Calculated properties

A (10$\bar{1}$0)-oriented surface of Au1 Cs3 O1 (No. 194) (thickness t = 6.7 Å) was studied in r2SCAN meta-GGA, where its average nearest-neighbour interatomic distance equals 2.975 Å, its slab thickness between the outermost nuclei equals 4.276 Å and its minimum nearest-neighbour distance equals 2.779 Å. Within GGA-PBEsol, Nb2Al3Pt3 (Pmmn) is found to have a bulk modulus of 187 GPa. A neutral Pt vacancy in PtCu6Zn (P4/mmm) (32-atom cell, from the pure elements) was studied in r2SCAN meta-GGA, where its formation energy equals 2.12 eV. Within GGA-PBEsol, Ca1 Mo1 O5 Si1 (No. 15) is found to have an a of 6.646 Å, a unit-cell parameter b of 8.747 Å and a lattice constant c of 7.188 Å. Within optB88-vdW, a two-dimensional (2D) nanosheet of Cd1 Cl2 O2 Pb2 (No. 12) (layer count 2) is found to have a hole effective mass m$_h$* harmonically averaged over directions of 1.830 m0. A (100)-oriented surface of B2 Co2 La1 (No. 139) (thickness t = 7.1 Å) was studied in GGA-PBEsol, where its average DOS within approximately ±0.2 eV of the Fermi level equals 0.747 states/eV per atom. A tungsten substitutional on tantalum in Fe1 Ta3 (No. 223) (1 of 24 replaced) was studied in GAM, where its average DOS within approximately ±0.4 eV of the Fermi level equals 0.771 states/eV per atom. The (100) surface of La3Zn2Ga (Cmmm) (7.8 Å film) was studied in r²SCAN+D3(BJ) (remark: doubtful), where its average DOS within approximately ±0.2 eV of the Fermi level equals 0.724 states/eV per atom. A neutral manganese monovacancy (3-fold site) in C2 Mn3 Zn1 (No. 194) (48-atom supercell, elemental reference states) was studied in r2SCAN meta-GGA (remark: doubtful), where its formation energy equals 2.76 eV. Within GGA-PBEsol, anti-CdI2-type Ti$_2$O is found to have an average DOS within approximately ±0.4 eV of the Fermi level of 0.430 states/eV per atom. The (001) surface of Mn3CoSi (P213) (11.9 Å film) was studied in GGA-PBEsol (remark: doubtful: the cells may differ in a second way, such as a distortion that only some of them made, so their differences needn't come from the stated change), where its average nearest-neighbour interatomic distance equals 2.274 Å, its slab thickness between the outermost nuclei equals 10.89 Å and its minimum nearest-neighbour distance equals 2.190 Å. Within GGA-PBEsol, Ga substituting for In in Ir3InAl2 (P4/mmm) (1 in 4) is found to have an average DOS within approximately ±0.4 eV of the Fermi level of 0.245 states/eV per atom.